Ag1 Pd1 Si2 Sr1 in I-4m2, no. 119, Zr substituting for Sr (Zr_{Sr}), 1/5 substitution by r²SCAN → substitution energy 0.3 eV
ordered In0.375Ga0.25Al0.375As in Cm, no. 8, Se substituting for As (Se_{As}) (site 4 of 8), 1/24 substitution by r2SCAN+SOC (remark: doubtful: it includes the strain energy of another functional's geometry) → substitution energy 0.4 eV
FeSi in Pm-3m, Ni substituting for Fe, 1 in 16 by PET-OMat-S (machine-learned potential) → substitution energy 0.8 eV
Hf4Bi2SbP in P-3m1, Ga substituting for Sb, 1 in 4 by r²SCAN (remark: doubtful) → substitution energy -0.1 eV
Au2 Cu2 Sn1 in P4/mbm, no. 127, Pb substituting for Sn (Pb_{Sn}), 1/6 substitution by HSE → substitution energy 0.2 eV
Al1 O6 Sc3 in C2/m, no. 12, Y substituting for Sc (Y_{Sc}) (5-fold site), 1/12 substitution by optPBE-vdW (remark: doubtful: it includes the strain energy of another functional's geometry) → substitution energy -0.5 eV
Mg1 Pb4 S5 in C2/m, no. 12, Al substituting for Pb (Al_{Pb}) (site 1 of 2), 1/12 substitution by HSE → substitution energy 0.0 eV
Hf4NiSi in I422, Pt substituting for Ni, 1 in 4 by GGA-PBEsol → substitution energy -1.2 eV
Ca3 Na1 O6 Ru1 in R-3c, no. 167, Ir substituting for Ru (Ir_{Ru}), 1/4 substitution by vdW-DF2 (remark: not the ground state; doubtful: it includes the strain energy of another functional's geometry) → substitution energy 1.6 eV
Fe2 Mn1 Ni1 Pt2 in P4/mmm, no. 123, Al substituting for Fe (Al_{Fe}) (site 3 of 3), 1/16 substitution by GGA-PBEsol (remark: not the ground state) → substitution energy -1.7 eV
ordered In0.5Ga0.5P0.5As0.5 in P-4m2, no. 115, Se substituting for P (Se_{P}) (next to 4 In), 1/8 substitution by MACE-MPA-0+D3(BJ) (machine-learned potential) → substitution energy -0.5 eV
A15 Nb3Pt in Pm-3n, no. 223, Ga substituting for Nb (Ga_{Nb}), 1/24 substitution by PET-MAD-S 1.6 (machine-learned potential) → substitution energy -0.1 eV
La1 Ni1 Sc2 in P4/mmm, no. 123, Mn substituting for Ni (Mn_{Ni}), 1/8 substitution by GGA-PBEsol → substitution energy 1.2 eV
SrCa2ZnN in Pmmm, K substituting for Sr, 1 in 6 by HSE → substitution energy 1.5 eV
Fe11 Si5 in Pm-3m, no. 221, Ir substituting for Si (Ir_{Si}) (site 3 of 3), 1/10 substitution by GGA-PBEsol → substitution energy 2.3 eV
Al2 As2 B1 P1 in P3m1, no. 156, Cd substituting for Al (Cd_{Al}) (next to 3 As and 1 P), 1/8 substitution by WC (remark: doubtful: it includes the strain energy of another functional's geometry) → substitution energy 1.5 eV